Calculated properties

With DFT-r2SCAN, we obtain for Al₈Pt₃Y₃ in C2/m an elastic stiffness constant C11 of 192 GPa, an elastic stiffness constant C12 of 77.5 GPa, an elastic stiffness constant C13 of 58.3 GPa, an elastic stiffness constant C22 of 208 GPa, an elastic stiffness constant C23 of 83.9 GPa and an elastic stiffness constant C33 of 199 GPa.

Calculations on La₃ONS₂ in C2/m with DFT-r2SCAN yield an elastic stiffness constant C46 of 9.9 GPa.

Calculations on Al₁₂FeMn in Amm2 with DFT-r2SCAN yield an elastic stiffness constant C11 of 170 GPa, an elastic stiffness constant C12 of 46.9 GPa, an elastic stiffness constant C13 of 77.0 GPa, an elastic stiffness constant C22 of 240 GPa, an elastic stiffness constant C23 of 33.4 GPa and an elastic stiffness constant C33 of 217 GPa.

With DFT-r2SCAN, we obtain for Pd5In6 in Immm an elastic stiffness constant C44 of 55.6 GPa, an elastic stiffness constant C55 of 27.3 GPa and an elastic stiffness constant C66 of 49.1 GPa.